Computed values

| formula | case | functional | remark | initial-state Zn 1s binding energy relative to the average for zinc in the defect-free film [eV] | Zn 1s binding energy shift without final-state effects, relative to the same atom in the absence of the defect [eV] |
|---|---|---|---|---|---|
| amorphous InGaZnO4 (cooled at 3 K/ps) | Zn atom (bonded to 4 O; 3.52 Å from the defect) at interstitial H (charge -1; as H on metal; nearest metals Zn at 1.6 Å, Zn at 1.8 Å, Ga at 3.0 Å, Zn at 3.4 Å and Zn at 3.4 Å) | DFT-r2SCAN | not checked against measurements; a learned potential made the glass; usually not the lowest form at this charge; includes a lasting rearrangement of the glass; without the cell's charged background, about 0.2 eV higher per unit of positive charge; with the core hole its sign may differ | 0.24 | 0.08 |